First-principles data

Formula, Space group, Case, expt., Theory, Remark, Result
Cu₂HgSSe₃Sn, "Cm, monoclinic", Li interstitial (Liᵢ), -, a hydrogen-like model (on r2SCAN's band mass), a hydrogen-like estimate, donor depth below Ec 0.01 eV; distance of the deepest charge transition level from the closer band edge 0.01 eV
Al₇Cu₂₄Mg, "Imm2, orthorhombic", -, -, r2SCAN, -, E_form -0.18 eV atom⁻¹
O₃₀Ti₇W₆, "P3, trigonal", neutral O monovacancy (V_O), -, r2SCAN, -, total magnetic moment difference (cell with one vacancy minus perfect cell) 2.15 μ_B
BiCa₂Pd₂, "Fdd2, orthorhombic", -, -, r2SCAN, -, mean atomic volume 23.9 Å³/atom
LN-type zinc metatitanate, -, -, ZnTiO3 (R-3): band gap 3.1 eV, r2SCAN, -, calculated band gap 3.29 eV
Tb2RhAl4Si2, I4/mmm, -, -, "RPA on RPBE's orbitals, for r2SCAN's lowest face", -, E_surf (RPA) 1.28 J/m²
GeVO(PO4), Pna21, -, -, HSE06, -, largest atomic magnetic moment 1.51 μ_B; saturation magnetic polarisation Js 0.00 T; energy of the lowest non-ferromagnetic order relative to the ferromagnetic state -1 meV per magnetic atom
SrTh3N4, P63/mmc, no spin, -, r2SCAN, -, crystal density 9.82 g cm⁻³; energy of cohesion 6.46 eV atom⁻¹; density of states at the Fermi level 0.283 per eV per atom
As₄Mo₃Ti, "Pm, monoclinic", -, -, r2SCAN+rVV10, -, E_form -0.49 eV atom⁻¹
IrNiO₄, "Cmmm, orthorhombic", -, -, r2SCANh, the magnetic order is undecided, largest atomic magnetic moment 1.63 μ_B; saturation magnetic polarisation Js 0.00 T
BaTa2O6, Pbam, -, -, a search for surface states (r2SCAN), may differ on a face or cut of like energy, calculated surface electronic gap from a semilocal exchange-correlation functional 3.33 eV
Ti2CCl2, P-3m1, -, -, r2SCAN, -, total magnetic moment per atom 0.00 μB/atom